DFT results

* Pt5NiAu4 in P4/mmm: EAM (force field) (remark: doubtful: it relaxed to a cell whose proportions differ from the given one's by over 8%; without LO-TO splitting) maximum zone-center phonon frequency (no LO-TO splitting) 219 cm^-1
* CdGeTeO₆ in P312, #149: hybrid DFT (HSE06) calculated minimum vertical band gap 4.352 eV, G_VRH 60.18 GPa, Hill Young's modulus EH 157.3 GPa, C11 309.0 GPa, C12 141.6 GPa, C13 70.21 GPa
* BaCdAsF in P4/nmm, #129, uniaxial strain ∥ [001]: +0.75%: DFT (LDA) average electron effective mass 0.23 m₀
* CdCu₄S₅ in I4̄, #82, at the lattice parameters of MnCu₄S₅: DFT-PBEsol near-Fermi-level density of states (DOS, window half-width ≈ 0.2 eV) 0.643 states/eV per atom
* As₂S₂Se in R3m, #160, +1% equibiaxial strain in (0001), other strain components zero: rev-vdW-DF2 energy difference ΔE with respect to the unstrained lattice 1.899 meV atom⁻¹, average in-plane stress (tensile positive) 1.466 GPa
* CsHg2GaTe4 in I222, on the lattice of CsHg2InTe4: DFT (LDA) calculated energy gap 1.11 eV
* Bi₂O₃ in P31c, #159, (0001) in-plane biaxial strain of -2.4%: MS1 calculated energy gap 1.58 eV [experiment: unstrained Bi2O3 (α, monoclinic, P21/c): band gap 2.85 eV]
* C₄H₄N₈O₂ in P2₁/c, #14, uniaxially strained by +2.4% along [001], zero transverse strain: DFT (r2SCAN) (remark: doubtful) directional harmonic mean hole mass ⟨1/mh*⟩⁻¹ 4.475 m₀
* RuPd2Si4 in R-3m, on the lattice of RuNi2Si4: DFT (LDA) near-Fermi-level density of states (DOS, window half-width ≈ 0.2 eV) 0.329 states/eV per atom
* Nb₄Pt₃Rh in Pmmm, #47: hybrid DFT (HSE06) calculated energy gap 0.00 eV
* Zn₆STe₅ in P3m1, #156, (101̄0) in-plane biaxial strain of +1.5%: hybrid DFT (HSE06) calculated energy gap 1.31 eV
* Pt₂Si₃ in P6₃/mmc, #194, (101̄0) in-plane biaxial strain of +2%: DFT-PBEsol near-Fermi-level density of states (DOS, window half-width ≈ 0.2 eV) 0.301 states/eV per atom, energy difference ΔE with respect to the unstrained lattice 9.259 meV atom⁻¹, average in-plane stress (tensile positive) 4.741 GPa
* Sc₄Cu₃Pd in Cmmm, #65: PET-OMat-S (machine-learned potential) (remark: without LO-TO splitting) maximum zone-center phonon frequency (no LO-TO splitting) 246 cm^-1
* In3GaAl2As6 in Cm: hybrid DFT (HSE06) calculated minimum vertical band gap 1.231 eV, median of the optical transition energies 4.742 eV
* FePt2Zn in P4/mmm, -1.2% biaxial strain in the (001) plane: DFT (r2SCAN) V/N 14.0 Å³/atom
* Fe₄Ir in I4/m, #87, (100) in-plane biaxial strain of -2.4%: DFT-PBEsol lattice parameter c 2.767 Å, ρ 11.99 g/cc, nearest-neighbor distance averaged over all atoms 2.414 Å, smallest first-neighbour distance of iridium 2.511 Å, longest Ir bond length in the first coordination shell 2.893 Å, out-of-plane strain normal to (100) 2.609 %
* rutile GeO2 in P42/mnm, +1% uniaxial strain along [100], other dimensions held: DFT (LDA) calculated minimum vertical band gap 1.418 eV [experiment: unstrained GeO2 (rutile, P42/mnm): band gap 4.68 eV]
* MgHg₂Zn₃Se₆ in Pmm2, #25: PET-MAD-S 1.6 (machine-learned potential) G_VRH 21.44 GPa, Hill Young's modulus EH 56.73 GPa, Voigt-Reuss-Hill Poisson ratio ν_VRH 0.323, vL (polycrystal) 3.714 km s⁻¹, polycrystalline shear wave velocity 1.900 km s⁻¹, elastic Debye temperature θD 215.2 K
* HgMg₄S₅ in I4̄, #82: PET-OMat-S+D3(BJ) (machine-learned potential) compression modulus 59 GPa
* MgTi2B6 in P6/mmm: PBEsol+DMFT largest persistent d-electron local moment in the paramagnet 0.045 μB, instantaneous d-shell moment (maximum over sites) 1.550 μB, mass enhancement m*/m 1.078
* Cu2Fe5Pd in Imm2: hybrid DFT (HSE06) magnetic moment per atom 1.94 μB/atom
* La₂YScO₆ in P6̄m2, #187, uniaxial strain ∥ [0001]: -3%: hybrid DFT (HSE06) calculated minimum vertical band gap 3.032 eV, energy difference ΔE with respect to the unstrained lattice 18.97 meV atom⁻¹, longitudinal stress in uniaxial tension (+) or compression (−) -10.29 GPa
* PbZn₆Te₇ in R3m, #160, at the lattice parameters of PbCd₆Te₇: DFT-PBEsol nearest-neighbor distance averaged over all atoms 2.816 Å, average distance from the Zn site to its 4 nearest neighbors 2.794 Å
* LuScGe₂O₇ in C2, #5: DFT-PBEsol elastic Debye temperature θD 420.4 K
* MgTl₂P₂ in P6₃/mmc, #194: DFT (r2SCAN) calculated energy gap 0.00 eV
* TaW2Re4 in I4mm: SCAN+rVV10 V/N 15.2 Å³/atom
* CuAl₂Se₄ in R3̄m, #166: MS1 (remark: doubtful) near-Fermi-level density of states (DOS, window half-width ≈ 0.2 eV) 0.329 states/eV per atom
* ZrW2VC4 in C2/m: DFT (r2SCAN) (remark: doubtful: the cells may differ in a second way, such as a distortion that only some of them made, so their differences needn't come from the stated change) nearest-neighbor distance averaged over all atoms 2.134 Å, unit cell dimension a 10.30 Å, b-axis lattice constant 3.090 Å, lattice parameter c 5.453 Å, lattice parameter β (conventional cell) 99.19 deg, average distance from the V site to its 6 nearest neighbors 2.169 Å
* NbCu₂ in Cmcm, #63, at the lattice parameters of VCu₂: DFT (r2SCAN) nearest-neighbor distance averaged over all atoms 2.481 Å, average distance from the Nb site to its 12 nearest neighbors 2.598 Å
* Zr₄NbN₄ in I4/m, #87: DFT (r2SCAN) unit cell dimension a 7.114 Å, lattice parameter c 4.629 Å, ρ 7.284 g/cc, nearest-neighbor distance averaged over all atoms 2.224 Å
* SiNH₆F in R3m, #160: B3PW91 onset energy of strong light absorption (abs. coeff. 10/μm) 8.581 eV, reflectivity R(λ = 589 nm) 4.012 %, real refractive index (589 nm) 1.501, 589 nm extinction coefficient 0.000, real refractive index (193 nm) 1.651, 193 nm extinction coefficient 0.000
* La2Y2O4I3Br in I4mm, on the lattice of La2Bi2O4I3Br: rev-vdW-DF2 calculated minimum vertical band gap 3.433 eV